First-principles data

compound & system & functional & remark & initial-state In 1s core-level binding energy shift relative to the In average in the defect-free film [eV] & initial-state indium 1s core-electron binding energy minus that of the same atom without the defect [eV] \\
\hline
amorphous InGaZnO$_4$ (a-InGaZnO$_4$) & In atom (bonded to 5 O; 3.55 Å from the defect) at an O vacancy (charge 0; the missing O was bonded to 2 In and 1 Ga; nearest metals Ga at 1.7 Å, In at 1.9 Å, In at 2.7 Å, In at 3.5 Å and In at 3.6 Å) & DFT-r2SCAN & not checked against measurements; a learned potential made the glass; with the core hole its sign may differ & -0.28 & -0.05 \\